{"compound": "CsBaF3", "space_group": "R3c", "method": "HSE06", "formation energy per atom [eV atom⁻¹]": -3.47}
{"compound": "V5RhZn2", "space_group": "P-4m2", "method": "HSE06", "remark": "doubtful: it includes the strain energy of another functional's geometry", "formation energy per atom [eV atom⁻¹]": -0.15}
{"compound": "KSeAsS", "space_group": "Cc", "method": "HSE06", "formation energy per atom [eV atom⁻¹]": -0.71}
{"compound": "B7NSb6", "space_group": "I-4m2", "method": "r2SCAN", "formation energy per atom [eV atom⁻¹]": 0.53}
{"compound": "Zn2HgSSe2", "space_group": "Cm", "method": "PBEsol", "formation energy per atom [eV atom⁻¹]": -0.54}
{"compound": "Zn4Mg3S7", "space_group": "R3m", "method": "PBEsol", "formation energy per atom [eV atom⁻¹]": -1.07}
{"compound": "Sn3Si2", "space_group": "R3m", "method": "r2SCAN", "formation energy per atom [eV atom⁻¹]": 0.14}
{"compound": "BaZrO3 (BZO)", "space_group": "I4/mcm", "measured": "BaZrO3 (Pm-3m): formation enthalpy = -1779.4 kJ/mol", "method": "r2SCAN", "formation energy per atom [eV atom⁻¹]": -3.60}